Computed values

Ni12Ge2AlSi in I4/mmm; PBE (remark: doubtful); DOS within ~0.4 eV of E_F: 0.659 states/eV per atom; spin polarization P close to the Fermi level: -7.03 %
cubic CaFe₄Ta in F4̄3m, Sc-on-Ta substitution, 1 in every 4 substituted; PBEsol; DOS within ~0.4 eV of E_F: 0.852 states/eV per atom; spin polarization P close to the Fermi level: -1.80 %; net μ_spin per cell: 22.13 μB; largest on-site spin moment: 1.649 μB
theta-NTa in P6̄m2; WC; DOS within ~0.4 eV of E_F: 0.059 states/eV per atom
rhombohedral CNTi₂ in R3̄m, neutral C monovacancy, 28-atom supercell; PBE; DOS within ~0.4 eV of E_F: 0.329 states/eV per atom
orthorhombic N₇Ti₄Zr₃ in Immm, Sn-on-Ti substitution (site 2 of 2), with 25% tin; PBEsol; DOS within ~0.4 eV of E_F: 0.376 states/eV per atom
rhombohedral LiMg₂Pt in R3̄m, neutral Mg-on-Pt antisite, biaxial ε_∥ = +2% on (111), 32 atoms/cell; WC; DOS within ~0.4 eV of E_F: 0.361 states/eV per atom
Sn2S2TeSe in P3m1, neutral Se vacancy (site 2 of 2), 36-atom cell; PBE+D3(BJ); DOS within ~0.4 eV of E_F: 0.281 states/eV per atom
trigonal B₆N₃PSb₂ in P31m; r2SCAN+SOC; DOS within ~0.4 eV of E_F: 0.117 states/eV per atom
trigonal NNbTa in P31m; PBEsol; DOS within ~0.4 eV of E_F: 0.400 states/eV per atom
tetragonal Au in I4/mmm, substitutional Zn atom, +1.6% (001) epitaxial strain, dopant fraction 1/27; PBEsol (remark: doubtful: the k-mesh, or the interpolation on it, may be too coarse); DOS within ~0.4 eV of E_F: 0.286 states/eV per atom
TiZrCN in P4mm; SCAN; DOS within ~0.4 eV of E_F: 0.239 states/eV per atom
Si3CGe2 in Cm; r2SCAN+SOC; DOS within ~0.4 eV of E_F: 0.068 states/eV per atom
monoclinic HfSeTe in Cm; r2SCAN+rVV10; DOS within ~0.4 eV of E_F: 0.158 states/eV per atom
siderite (CFeO₃), neutral C monovacancy, 30-atom supercell; r2SCAN (remark: doubtful); DOS within ~0.4 eV of E_F: 0.230 states/eV per atom; spin polarization P close to the Fermi level: -98.59 %
orthorhombic Ge₃NiPt₅Si in Amm2, Sn-on-Ge substitution (7-fold site), 1 in every 9 substituted; PBEsol; DOS within ~0.4 eV of E_F: 0.392 states/eV per atom
monoclinic ReS₄Ta₃Te₄ in Pm; PBEsol (remark: doubtful); DOS within ~0.4 eV of E_F: 0.418 states/eV per atom
trigonal Ag₇Cd₄Cu in P3̄m1; PBE; DOS within ~0.4 eV of E_F: 0.341 states/eV per atom
triclinic Ge₅SiSn₆ in P1; r2SCAN; DOS within ~0.4 eV of E_F: 0.066 states/eV per atom
CuIn2O4 in Fd-3m, neutral In interstitial, 28-atom cell; PBE (remark: doubtful); DOS within ~0.4 eV of E_F: 0.204 states/eV per atom; spin polarization P close to the Fermi level: -67.05 %
BrCY, two-dimensional (2D) nanosheet; PBE; DOS within ~0.4 eV of E_F: 0.257 states/eV per atom
tetragonal AgSb₃Ta₂ in P4̄m2, neutral Ag monovacancy, 24-atom supercell; PBE; DOS within ~0.4 eV of E_F: 0.554 states/eV per atom
monoclinic GeMoSi₃W in Cm, Ga-on-Ge substitution, with 25% gallium; rVV10; DOS within ~0.4 eV of E_F: 0.224 states/eV per atom
trigonal S₆Sn₂Ta in P3̄m1, neutral Sn-on-S antisite (site 1 of 3), 36-atom supercell; PBE+D3(BJ); DOS within ~0.4 eV of E_F: 0.284 states/eV per atom
NbSiC2 in P3m1; PBE (remark: doubtful); DOS within ~0.4 eV of E_F: 0.457 states/eV per atom
tetragonal Ge₃Nb₅ in I4/mcm; rev-vdW-DF2; DOS within ~0.4 eV of E_F: 0.448 states/eV per atom
hexagonal AlC₂TaTi₂ in P6₃/mmc; PW91; DOS within ~0.4 eV of E_F: 0.349 states/eV per atom
tetragonal S₂ScSi₂V in P4mm, neutral Si-on-vanadium antisite, 24-atom supercell; PBEsol; DOS within ~0.4 eV of E_F: 0.321 states/eV per atom
NbMoN2 in Pmm2, C substituting for N (next to 2 Mo and 4 Nb), 25% C; PBE; DOS within ~0.4 eV of E_F: 0.249 states/eV per atom
cubic Rb in Im3̄m; optB88-vdW; DOS within ~0.4 eV of E_F: 0.778 states/eV per atom; polarization-averaged intraband plasma energy: 4.285 eV; (ρλ)_avg over directions: 21.56 10⁻¹⁶ Ω m² [experiment: plasma energy = 3.65 eV (from optical plasma edge, core polarisation neglected)]
pyrite-type OsSe₂, S-on-Se substitution, 1 in every 16 substituted; PBE (remark: doubtful); DOS within ~0.4 eV of E_F: 0.099 states/eV per atom
hexagonal BiIn₂ in P6₃/mmc, neutral Bi-on-In antisite (14-fold site), 36-atom supercell; r2SCAN+D4; DOS within ~0.4 eV of E_F: 0.437 states/eV per atom
TaWS3Se in P3m1; revTPSS; DOS within ~0.4 eV of E_F: 0.353 states/eV per atom